We ran ωB97M-V//ωB97X-D3(BJ) on the gas-phase dissociation AsClBr → AsBr + Cl (remark: not checked against measurements) and found that its energy required to break the bond at T = 0 K is 3.14 eV.
We ran B2GP-PLYP-D3(BJ)//ωB97X-D3(BJ) on the gas-phase dissociation GaBr3(PMe3) → GaBr3 + PMe3 (remark: not checked against measurements) and found that its energy required to break the bond at T = 0 K is 1.65 eV.
We ran B2GP-PLYP-D3(BJ)//ωB97X-D3(BJ) on the gas-phase dissociation SiH(OEt)2 → SiH(OEt) + OEt (remark: not checked against measurements; a structure keeps a stray imaginary mode) and found that its energy required to break the bond at T = 0 K is 3.36 eV.
When the gas-phase dissociation MeNO2 → CH2NO2 + H (parent molecule: nitromethane) is calculated with PBE0-D3(BJ)//ωB97X-D3(BJ) (remark: not checked against measurements), the energy required to break the bond at T = 0 K is 4.13 eV.
When the gas-phase dissociation Mg(NH2)(NEtMe) → Mg(NEtMe) + NH2 is calculated with ωB97M-V//ωB97X-D3(BJ) (remark: not checked against measurements), the energy required to break the bond at T = 0 K is 3.70 eV.
When the vapor-phase elimination of atomic Cl from InClBr2 to give InBr2 is calculated with r2SCAN-D4//ωB97X-D3(BJ) (remark: not checked against measurements), the energy required to break the bond at T = 0 K is 3.57 eV.
We ran ωB97M-V//ωB97X-D3(BJ) on the dissociation of gaseous SiF2(NH3) into SiF2 and NH3 (remark: not checked against measurements) and found that its energy required to break the bond at T = 0 K is 0.62 eV.
We ran CCSD(T)//ωB97X-D3(BJ) on SF–SF bond cleavage in gas-phase S2F2 (parent molecule: disulfur difluoride) (remark: not checked against measurements) and found that its energy required to break the bond at T = 0 K is 3.25 eV.
When the gas-phase dissociation n-C6H14 → CH3CH2CH2CH2CH2 + CH3 (parent molecule: hexane) is calculated with PBE0-D3(BJ)//ωB97X-D3(BJ) (remark: not checked against measurements), the energy required to break the bond at T = 0 K is 3.69 eV.
We ran PBE0-D3(BJ)//ωB97X-D3(BJ) on the gas-phase dissociation OsMe → Os + CH3 (remark: not checked against measurements) and found that its energy required to break the bond at T = 0 K is 2.62 eV.
When the gas-phase dissociation P2 → P + P (parent molecule: diphosphorus) is calculated with ωB97M-V//ωB97X-D3(BJ) (remark: not checked against measurements), the energy required to break the bond at T = 0 K is 5.10 eV.
When the gas-phase dissociation Rh(acac)(C2H4)2 → Rh(acac)(C2H4) + C2H4 (acac: acetylacetonato) is calculated with PBE0-D3(BJ)//ωB97X-D3(BJ) (remark: not checked against measurements), the energy required to break the bond at T = 0 K is 1.77 eV.
We ran r2SCAN-D4//ωB97X-D3(BJ) on the gas-phase dissociation AlH(NEtMe) → AlH + NEtMe (remark: not checked against measurements) and found that its energy required to break the bond at T = 0 K is 2.60 eV.
When the gas-phase dissociation TiCl3(OMe) → TiCl2(OMe) + Cl is calculated with CCSD(T)//ωB97X-D3(BJ) (remark: not checked against measurements; some of this molecule's thresholds have a large triples correction), the energy required to break the bond at T = 0 K is 4.10 eV.
We ran B2GP-PLYP-D3(BJ)//ωB97X-D3(BJ) on the gas-phase dissociation Co(EtCp)H → Co(EtCp) + H (remark: not checked against measurements) and found that its energy required to break the bond at T = 0 K is 2.66 eV.
We ran r2SCAN-D4//ωB97X-D3(BJ) on the vapor-phase elimination of atomic F from NbO2F to give NbO2 (remark: not checked against measurements) and found that its energy required to break the bond at T = 0 K is 6.08 eV.
We ran B2GP-PLYP-D3(BJ)//ωB97X-D3(BJ) on the gas-phase dissociation Ta(NEt)F3 → Ta(NEt)F2 + F (remark: not checked against measurements) and found that its energy required to break the bond at T = 0 K is 6.50 eV.
When the vapor-phase elimination of atomic Br from IrO2Br to give IrO2 is calculated with B2GP-PLYP-D3(BJ)//ωB97X-D3(BJ) (remark: not checked against measurements), the energy required to break the bond at T = 0 K is 3.14 eV.
We ran B2GP-PLYP-D3(BJ)//ωB97X-D3(BJ) on the gas-phase dissociation InEtCl → InCl + C2H5 (remark: not checked against measurements) and found that its energy required to break the bond at T = 0 K is 0.38 eV.
When the dissociation of gaseous SiF(OSiH3) into SiF and SiH3O is calculated with r2SCAN-D4//ωB97X-D3(BJ) (remark: not checked against measurements), the energy required to break the bond at T = 0 K is 5.45 eV.
We ran PBE0-D3(BJ)//ωB97X-D3(BJ) on the gas-phase dissociation SbCl2(NCO) → SbCl(NCO) + Cl (remark: not checked against measurements) and found that its energy required to break the bond at T = 0 K is 3.38 eV.
We ran B2GP-PLYP-D3(BJ)//ωB97X-D3(BJ) on the vapor-phase elimination of atomic H from GaH3(AsH3) to give GaH2(AsH3) (remark: not checked against measurements) and found that its energy required to break the bond at T = 0 K is 3.38 eV.
We ran r2SCAN-D4//ωB97X-D3(BJ) on the gas-phase dissociation ZnMe(CF3) → Zn(CF3) + CH3 (remark: not checked against measurements) and found that its energy required to break the bond at T = 0 K is 2.93 eV.
We ran CCSD(T)//ωB97X-D3(BJ) on the gas-phase dissociation RuF(CO) → RuF + CO (remark: not checked against measurements) and found that its energy required to break the bond at T = 0 K is 2.06 eV.